At the MS-PBEl level, orthorhombic Ta$_3$PtN (Pmmm) (lattice fixed to that of V$_3$PtN) shows a calculated band gap of 0.00 eV.
According to r2SCAN+D3(BJ)-ATM, hexagonal CaCu$_2$Al (P6$_3$/mmc) has a calculated band gap of 0.00 eV.